First-principles data

1. monoclinic HfO2 (P21/c), vacancy of Hf next to a vacancy of O, on the O site with 3 Hf neighbours at a mean 2.08 Å, net spin 2 μB at charge +2 and 1 μB at charge +1: DD-r2SCAN (remark: such values missed their lab check) effective phonon energy at charge +2, +2/+1 configuration coordinate 29 meV, lattice relaxation energy in charge state +1, starting from the relaxed structure of charge state +2 1.54 eV, S_HR in charge state +1, from the geometry of charge state +2 41, effective phonon energy at charge +1, +2/+1 configuration coordinate 33 meV, PL band width W(0 K) for electron capture by the +2 state 0.60 eV